{"formula": "a-InGaZnO₄ at a low density of 5.53 g/cm³", "case": "O atom (bonded to 3 In and 1 Zn at 2.00 to 2.49 Å), quenched structure 1, no defects", "xc": "DFT-r2SCAN", "remark": "such values missed their lab check; a learned potential made the glass", "¹⁷O quadrupolar coupling constant C_Q [MHz]": -2.48, "quadrupolar asymmetry parameter ηQ": 0.87}
{"formula": "a-InZnO (In:Zn = 1:3)", "case": "O atom (bonded to 4 Zn; 2.66 Å from the defect) at interstitial H (charge -1; as H on metal; nearest metals Zn at 1.7 Å, In at 1.9 Å, Zn at 2.6 Å, Zn at 2.8 Å and Zn at 3.2 Å)", "xc": "HSE06 on r²SCAN geometries", "remark": "such values missed their lab check; a learned potential made the glass; usually not the lowest form at this charge", "¹⁷O quadrupolar coupling constant C_Q [MHz]": 3.38}